First-principles data

When InGa (space group R-3m) is calculated with SevenNet-0 (machine-learned potential), the enthalpy of formation is 0.06 eV per atom.

We ran PET-OMAD-S+D3(BJ) (machine-learned potential) on HfSnSSe₃ (space group P3m1) ((0001) in-plane biaxial strain of +3%) and found that its energy difference ΔE with respect to the unstrained lattice is 15.74 meV atom⁻¹ and its avg. in-plane stress (+ = tension) is 3.636 GPa.

When B2 PdAl (space group Pm-3m) (at 10 GPa) is calculated with DFT-PBEsol, the mean atomic volume is 13.5 Å3/atom.

When BaPbHf2O6 (space group P4/mmm) is calculated with DFT (LDA), the mean atomic volume is 13.8 Å3/atom.

When HfPtS₄ (space group P2/m) ((100) in-plane biaxial strain of -3.6%) is calculated with DFT (LDA), the harmonic average of the effective mass of holes over crystal directions is 0.568 m_e.

When HfTiI8 (space group P2) is calculated with PBE+D3(BJ), the density is 5.413 g/cm^3, the avg. NN distance r_NN is 2.713 Å, the cell length a is 6.896 Å, the cell length b is 8.237 Å, the unit-cell edge length c is 7.055 Å and the conventional-cell β is 108.1 °.

We ran PET-OMat-S (machine-learned potential) on La₂Mn₃AuSi₄ (space group P4̄m2) ((001) in-plane biaxial strain of +1.5%) and found that its mean atomic volume is 18.1 Å3/atom.

We ran MACE-MPA-0 (machine-learned potential) on Ti₂Mo₄Co₇ (space group R3m) and found that its mean atomic volume is 12.7 Å3/atom.

We ran DFT (LDA) on Sr₂MnRePb₄ (space group I4̄m2) and found that its enthalpy of formation is 0.16 eV per atom.

We ran MACE-MPA-0 (machine-learned potential) on FePtNi2 (space group P2/m) and found that its mean atomic volume is 12.6 Å3/atom.

We ran mBJ on Pb₂HfSnO₆ (space group I4mm) (4 GPa) and found that its electron effective mass is 0.37 m_e.

We ran SCAN on CdZnTe₂ (space group P3m1) and found that its mean atomic volume is 31.4 Å3/atom.